Simulation summary

compound  symmetry  system  theory  result
rhombohedral ScZn₂BiO₆  R3  neutral scandium vacancy, 40-atom simulation cell  HSE06  theoretical largest gap near EF 1.312 eV; theoretical E_LUMO − E_HOMO 0.323 eV; M_tot per cell 3 Bohr magnetons; max. atomic spin moment ms 0.469 Bohr magnetons
tetragonal CaIrFeGe₂  I-4m2  -  r²SCAN  theoretical VBM–CBM gap 0.0 eV
CaPdAgSi₂  -  slab model of the (100) surface, roughly 10 Å in thickness, outermost Ag sites occupied by Cu  PBEsol  work function Φ 4.1 eV
MgIn₃Sn₂  -  slab model of the (010) surface, thickness t ≈ 14 Å (ordered-cell indices), Ge substitution at the outermost Sn sites  HSE06  theoretical VBM–CBM gap 0.0 eV